DFT results

wurtzite GaN (P63mc), Ca on Ga's site next to Mg on Ga's site, charge 0, spin 1, about C1 symmetry by r2SCAN on HSE06 geometries -> net unpaired spin on all calcium atoms combined 0.08 electrons, net unpaired spin on all gallium atoms combined -0.05 electrons, net unpaired spin on all magnesium atoms combined 0.00 electrons, net unpaired spin on all nitrogen atoms combined 1.97 electrons
β-gallium oxide (#12), Ca atom occupying a Ga lattice site adjacent to interstitial Li, q = +1, S = 1/2, 6-fold coordinated Ga site with a mean O–Ga distance of 2.00 Å, approximate C1 symmetry by r2SCAN on HSE06 geometries -> net unpaired spin on all calcium atoms combined 0.00 electrons, net unpaired spin on all gallium atoms combined -0.02 electrons, net unpaired spin on all lithium atoms combined 0.00 electrons, net unpaired spin on all oxygen atoms combined 1.02 electrons